DFT results

monoclinic SrCa3Zr4O12 in Pm was studied in DD-r²SCANH, where its 50th-percentile optical transition energy equals 10.99 eV.

Within TM, tetragonal Ba2Au3Sn4Ge in P-4m2 is found to have an electronic DOS in a window of about ±0.4 eV centered on the Fermi energy of 0.381 states/eV per atom.

An ultrathin sheet of monoclinic AsSe2 in C2/m (layer number N = 1) was studied in r²SCAN+rVV10, where its formation enthalpy equals 0.0 eV/atom.

Within rMS-RPBEl, the monoclinic Au4Ag(110) surface in C2/m (thickness t = 6.9 Å) is found to have an electron work function of 4.9 eV.

Within r²SCAN, the B(C) defect (site 5 of 6) in trigonal Ta3MoSi2C6 in P3m1 (1 out of 24) is found to have an electronic DOS in a window of about ±0.4 eV centered on the Fermi energy of 0.363 states/eV per atom.

the orthorhombic MgPb4S4Se(100) surface in Imm2 (thickness t = 6.1 Å) was studied in mBEEF, where its electron work function equals 4.3 eV.

Within SOGGA, the N(O) defect (site 6 of 12) in γ-cupric molybdate (1 out of 24) is found to have a calculated HOMO-LUMO gap of 0.026 eV.

Within r²SCAN, the v(Cr)^{0} defect in tetragonal WCr2PtN in P4/mmm (40-atom simulation cell) is found to have an average outward displacement of the defect's nearest neighbors of -0.027 Å and a maximum atomic displacement in the host lattice of 0.153 Å.

Within HSE, orthorhombic Zr5Ge3 in Fmmm is found to have an electronic DOS in a window of about ±0.4 eV centered on the Fermi energy of 0.676 states/eV per atom.

Sb substituting for Se (site 4 of 5) in Zr2Pt3Se10 in P-3m1 (1 in 30) was studied in r²SCAN+rVV10, where its electronic DOS in a window of about ±0.4 eV centered on the Fermi energy equals 0.174 states/eV per atom.

Within r²SCAN, Rh substituting for Nb in NbO in Pm-3m (8.33% Rh) is found to have an electronic DOS in a window of about ±0.4 eV centered on the Fermi energy of 0.369 states/eV per atom, a spin polarization near EF of 2.08 %, a total spin moment per cell of 1.138 μB and a maximum spin magnetic moment on a single atom of 0.923 μB.

Within r²SCAN, the Pb(In) defect in hexagonal RaIn2P2 in P6_3/mmc (1 out of 12) is found to have a unit-cell parameter a of 4.246 Å, a unit-cell edge length c of 18.90 Å, a mean dopant–neighbour distance over the 4 closest atoms of 2.835 Å and a relative variation of the volume per atom of 1.510 %.

the hexagonal LiC6(10-10) surface in P6/mmm (thickness t = 11.2 Å) was studied in LDA, where its electron work function equals 5.7 eV.

tetragonal MgScZr2C in P4/mmm was studied in r²SCAN+rVV10, where its electronic DOS in a window of about ±0.4 eV centered on the Fermi energy equals 0.570 states/eV per atom.

Within r²SCAN+rVV10, trigonal WMoSeTe3 in P3m1 is found to have a calculated largest gap near EF of 0.416 eV and a calculated HOMO-LUMO gap of 0.416 eV.

Within r²SCAN, the P(S) defect (site 1 of 2) in a sheet of Pt3TeS4Se (1 out of 16) is found to have a calculated largest gap near EF of 1.040 eV and a calculated HOMO-LUMO gap of 0.000 eV.

HfPdCuGa in F-43m was studied in GGA-PBEsol (remark: without LO-TO splitting), where its highest phonon wavenumber at q = 0 (without LO–TO splitting) equals 165 1/cm.

Bi2Sb2STe5 in P2/m was studied in r²SCAN+D3(BJ), where its cell volume per atom equals 32 A^3/atom.

the orthorhombic LaCo2Ga5(100) surface in Immm (thickness t = 9.9 Å) was studied in r²SCAN+rVV10, where its electronic DOS in a window of about ±0.2 eV centered on the Fermi energy equals 0.600 states/eV per atom.

An ultrathin sheet of monoclinic Hf2SnSe6 in C2/m (N = 2 layers) was studied in rVV10, where its VBM depth below vacuum equals 5.9 eV.

Ta2NbCo2Cu in I4/mmm was studied in BEEF-vdW, where its electronic DOS in a window of about ±0.4 eV centered on the Fermi energy equals 1.031 states/eV per atom.

Within HSE, the Ga(Au) defect in cubic BaAu4Bi in F-43m (1 out of 16) is found to have an electronic DOS in a window of about ±0.4 eV centered on the Fermi energy of 0.222 states/eV per atom.

Within HSE06+D3, an ultrathin sheet of rhombohedral Mg2SeI2 in R-3m (N = 3 layers) is found to have a calculated band gap of 3.5 eV.

the tetragonal AgCu2PSe4(100) surface in I-42m (thickness t = 5.7 Å) was studied in LDA, where its VBM depth below vacuum equals 5.3 eV.

the monoclinic AgHg2InS4(010) surface in Cm (thickness t = 4.1 Å) was studied in HSE, where its calculated lowest direct bandgap equals 2.876 eV.

the tetragonal SrCu4Ga4(100) surface in I4/m (thickness t = 8.3 Å) was studied in GGA-PBEsol, where its specific surface energy equals 1.0 J/m^2.

The Mg(Ti) defect in monoclinic Hf3TiC4 in C2/m (1 out of 6) was studied in GGA-PBEsol, where its energy of substitution equals 4.6 eV.

Within r²SCAN+D3(BJ), the v(Ag)^{0} defect in tetragonal ScAgTe2 in P-42_1m (relative to the pure elements, supercell of 32 atoms) is found to have a defect formation energy of 0.6 eV.

Within r²SCAN+D3(BJ), an ultrathin sheet of monoclinic In7GaSe5S3 in Pm (layer number N = 1) is found to have an electron effective mass of 0.22 m₀.

hexagonal Ca3AuIn3Ge2 in P-62m was studied in v2-sregTM, where its electronic DOS in a window of about ±0.4 eV centered on the Fermi energy equals 0.233 states/eV per atom.

Within N12-SX, SbAlTe3 in P-1 is found to have an electron effective mass of 0.22 m₀.

the monoclinic Pt10GeSi4(110) surface in C2/m (thickness t = 10.7 Å) was studied in GGA-PBEsol, where its specific surface energy equals 2.1 J/m^2.